Calculated properties

crystal	theory	calculated bandgap energy [eV]	lab value
tetragonal PbBi₂Nb₂O₉	PBE+D3(BJ)	1.34	PbBi2Nb2O9 (Cmc21): band gap = 2.88 eV